{"compound": "hexagonal Li2Rh", "space_group": "P6/mmm", "method": "r2SCAN", "bulk elastic modulus [GPa]": 70}
{"compound": "tetragonal Ca2TiO4", "space_group": "I4/mmm", "method": "B3LYP", "high-frequency dielectric constant ε∞": 4.30, "lowest Γ-point optical vibrational wavenumber [cm-1]": -50, "highest zone-centre vibrational frequency including the LO shift [cm-1]": 800}
{"compound": "rhombohedral GaAlSi6As2", "space_group": "R3m", "method": "r²SCAN+rVV10", "ΔHf [eV atom⁻¹]": -0.2}
{"compound": "monoclinic GaSbO4", "space_group": "P2_1/c", "method": "r2SCAN", "shear modulus μ [GPa]": 108, "Young's modulus [GPa]": 276}
{"compound": "monoclinic LiY3MgAs4", "space_group": "P2/m", "method": "Boltzmann equation in r²SCAN+rVV10", "remark": "without scattering by electrons", "ratio of largest to smallest principal lattice thermal conductivity at room temperature from the phonon Boltzmann equation at the r²SCAN level": 1.54, "300 K lattice thermal conductivity (LTC) in the lowest-κ direction from r2SCAN Boltzmann transport calculations [W/m·K]": 7.56, "average lattice thermal conductivity at room temperature (r2SCAN+rVV10) [W/m·K]": 9.8}
{"compound": "monoclinic NiNbVO6", "space_group": "C2/m", "method": "HSE06, on the structure from r²SCAN, of the electrons alone, at long wavelengths", "refr. index": 2.336, "Δn": 0.258}
{"compound": "trigonal LuHfPO2", "space_group": "P3m1", "method": "r²SCAN+rVV10", "V/N [Å^3/atom]": 15}
{"compound": "monoclinic GaN5", "space_group": "Cm", "method": "HSE06", "ΔHf [eV atom⁻¹]": 0.6}
{"compound": "orthorhombic PbMnVO5", "space_group": "Pbam", "system": "temperature: 300", "method": "Boltzmann equation in r²SCAN", "average relative linewidth ⟨Γ/ω⟩ at room temperature from the r2SCAN phonon Boltzmann equation [%]": 3.99, "proportion of κL due to wave-like phonon tunnelling at room temperature (Boltzmann equation, r2SCAN) [%]": 26.25}
{"compound": "hexagonal Sc2OS", "space_group": "P6_3/mmc", "system": "(10-13) surface", "method": "r²SCAN+rVV10", "γ_surf [J m-2]": 1.3}
{"compound": "monoclinic La2Cu2O5", "space_group": "C2/c", "method": "r²SCAN+U", "ΔHf [eV atom⁻¹]": -2.4}
{"compound": "CuAu-I ordered InGaAs2", "space_group": "P-4m2", "method": "r²SCAN+rVV10", "density [g/cm³]": 5.50, "energy relative to the most stable decomposition products [meV/atom]": 23, "cohesive energy Ec [eV atom⁻¹]": 3.33}
{"compound": "rhombohedral InSiPSe", "space_group": "R3m", "method": "HSE06", "HSE06 Fermi surface complexity factor for electrons": 14.2, "me* (HSE06, lightest direction) [m_0]": 0.29, "effective mass m* of electrons along the axis of largest mass from the HSE06 hybrid functional [m_0]": 0.98, "smallest HSE06 direct gap between the first and second conduction bands near the band edge [eV]": 0.56, "assured electron complexity factor (HSE06)": 6.1, "assured DOS mass md* for electrons from HSE06 [m_0]": 1.16}
{"compound": "AgGa3", "space_group": "Pm-3m", "system": "(221) surface", "method": "r2SCAN", "E_vac − EF [eV]": 4.3}
{"compound": "orthorhombic Sc3Ir", "space_group": "Cmcm", "method": "optB86b-vdW", "magnetic moment per atom [Bohr magnetons per atom]": 0.0}
{"compound": "PdTe2", "space_group": "Pnma", "method": "PBEsol", "shear modulus μ [GPa]": 29, "Young's modulus [GPa]": 76}
{"compound": "monoclinic VO(OH)", "space_group": "Pc", "method": "r²SCAN+U", "magnetic moment per atom [Bohr magnetons per atom]": 0.0}
{"compound": "tetragonal ZrNb5In2", "space_group": "P-4m2", "method": "r²SCAN+rVV10", "ΔHf [eV atom⁻¹]": -0.1}
{"compound": "Ba3Be4Si4B4O21", "space_group": "Pmn21", "method": "r²SCAN, harmonic", "minimum optical phonon frequency at q = 0 (r2SCAN, imaginary given as negative) [cm-1]": 39, "maximum Γ-point phonon frequency ω_max (r²SCAN, no non-analytic term correction) [cm-1]": 1408, "lowest r2SCAN phonon frequency at zone-boundary points q = G/2 (negative if imaginary) [cm-1]": 21, "max. imag. phonon freq. (r2SCAN, listed as negative, 0 if none) [cm-1]": 0, "maximum phonon frequency (r2SCAN) [cm-1]": 1409, "mean phonon wavenumber at the r²SCAN level [cm-1]": 557}
{"compound": "monoclinic Na2AgCu3O6", "space_group": "C2/m", "method": "r²SCAN+U", "bulk elastic modulus [GPa]": 77}
{"compound": "LaSb3Te7Se2", "space_group": "C2221", "method": "r2SCAN", "ΔHf [eV atom⁻¹]": -0.4}
{"compound": "tetragonal Co2OsGe4", "space_group": "I4_1/a", "system": "temperature: 300", "method": "Boltzmann equation in PET-MAD, on a structure that the potential relaxed and DFT didn't", "mean phonon thermal conductivity κph at room temperature from the Peierls-Boltzmann equation with a learned interatomic potential [W/m·K]": 2.33, "lattice thermal conductivity (LTC) along the highest-LTC direction, MLFF-based BTE, 300 K [W/m·K]": 2.41, "LTC in the most thermally resistive direction at room temperature from the phonon Boltzmann equation with MLIP force constants [W/m·K]": 2.17, "ratio of largest to smallest principal lattice thermal conductivity at room temperature from the phonon Boltzmann equation with a machine-learnt potential": 1.11, "direction-averaged LTC in the isotopically pure limit at room temperature (MLP-based phonon BTE) [W/m·K]": 2.36, "average phonon linewidth-to-frequency ratio at room temperature from the Boltzmann transport equation with a machine-learned interatomic potential [%]": 2.50}
{"compound": "monoclinic Ag2Al2Se3S", "space_group": "C2", "method": "HSE06", "theoretical band gap [eV]": 2.5}
{"compound": "BaPb4O5", "space_group": "P4/n", "method": "HSE06", "high-frequency dielectric constant ε∞": 4.51, "lowest Γ-point optical vibrational wavenumber [cm-1]": 37, "highest zone-centre vibrational frequency including the LO shift [cm-1]": 504}